Calculated properties

Formula; Space group; Case; Method; Remark; Surface formation energy [J/m²]
monoclinic CdHg2Te3; Cc; (010) face, 13.8 Å slab; r²SCAN; -; 0.20
tetragonal Hf2Ni2GaBi; I-42d; (100) face, 8.5 Å slab; PET-OMat-S (machine-learned potential); -; 1.55
RbTlS; P3m1; (11-20) surface, 6.4 Å film; MACE-MPA-0+D3(BJ) (machine-learned potential); -; 0.36
orthorhombic Co3Si; Cmcm; (001) face, 5.5 Å slab; PET-OMat-S (machine-learned potential); -; 2.44
trigonal Pb5CdS6; P-3m1; (10-10) face, 10.7 Å slab; HISS+SOC; doubtful: it includes the strain energy of another functional's geometry; 0.33
rhombohedral Sr2AgO2Br; R-3m; (11-20) face, 8.0 Å slab; WC; -; 0.69
monoclinic CrPd3Au; C2/c; (001) face, 9.0 Å slab; HSEsol; "not the ground state; doubtful: it includes the strain energy of another functional's geometry"; 1.38
trigonal Ni2In3; P-3m1; (11-20) face, 4.4 Å slab; SevenNet-0 (machine-learned potential); -; 0.68
orthorhombic Nb4Pt; Fmmm; (100) face, 6.9 Å slab; WC; doubtful: it includes the strain energy of another functional's geometry; 2.86
Mg2RuGa; P63/mmc; (10-10) surface, 3.7 Å film; HSE; doubtful: it includes the strain energy of another functional's geometry; 1.20
tetragonal SrCa2Pd2; P4/mbm; (100) face, 15.8 Å slab; WC; doubtful: it includes the strain energy of another functional's geometry; 0.84
tetragonal NpPd2Si2; I4/mmm; (100) face, 4.0 Å slab; HSE; "not the ground state; doubtful: it includes the strain energy of another functional's geometry"; 1.50
rhombohedral CoCuSn6; R-3; (10-10) face, 8.8 Å slab; GGA-PBEsol; -; 0.69
monoclinic NiSn6Bi; C2/m; (110) face, 3.4 Å slab; r²SCAN; -; 0.63
trigonal Cs2LaAgI6; P-3m1; (10-10) face, 14.5 Å slab; PBEsol+D3; doubtful: it includes the strain energy of another functional's geometry; 0.21
rhombohedral KZrTe2; R3m; (11-20) face, 6.1 Å slab; r²SCAN; -; 0.31
tetragonal LaIrPdGa2; P4/nmm; (100) face, 6.4 Å slab; r²SCAN+SOC; -; 1.23
tetragonal MoRh4Pt4; I4/mmm; (100) face, 4.1 Å slab; r²SCAN+SOC; doubtful: it includes the strain energy of another functional's geometry; 2.43
tetragonal CaNi2Ga2; I4/mmm; (100) face, 6.1 Å slab; MACE-MPA-0 (machine-learned potential); -; 0.99
monoclinic CaScCuSe3; P21/m; (001) face, 16.9 Å slab; HISS; doubtful: it includes the strain energy of another functional's geometry; 0.37
tetragonal IrAu2Zn5; I4/mmm; (100) face, 8.0 Å slab; r²SCAN+SOC; doubtful: it includes the strain energy of another functional's geometry; 1.12
MoP2; Cmc21; (100) surface, 7.8 Å film; GGA-PBEsol; -; 2.57
La3Ni4Si2; C2/m; (010) surface, 6.0 Å film; GGA-PBEsol; -; 1.50
monoclinic Pd3Zn2O8; C2/m; (110) face, 10.0 Å slab; r²SCAN; -; 1.39
tetragonal Zr3Pd2Al; P4/mmm; (101) face, 11.7 Å slab; optB88-vdW; doubtful: it includes the strain energy of another functional's geometry; 1.92
monoclinic CsAuTe2Se; C2/c; (110) face, 11.6 Å slab; TPSS; doubtful: it includes the strain energy of another functional's geometry; 0.19
trigonal Ag2Al7; P-31m; (11-20) face, 5.1 Å slab; SevenNet-0 (machine-learned potential); -; 0.66
orthorhombic TiBi2; Fddd; (100) face, 5.7 Å slab; GGA-PBEsol; -; 0.70
hexagonal WNi2; P6/mmm; (10-10) face, 14.0 Å slab; HISS; doubtful: it includes the strain energy of another functional's geometry; 2.82
tetragonal Ti2TaRh3; P4/mmm; (110) face, 8.2 Å slab; r²SCAN; -; 2.18
Ti2VCN2; I4/mmm; (110) surface, 8.3 Å film; SevenNet-0 (machine-learned potential); -; 1.15
tetragonal In2AlTe4; I-42m; (101) face, 5.7 Å slab; TM; doubtful: it includes the strain energy of another functional's geometry; 0.24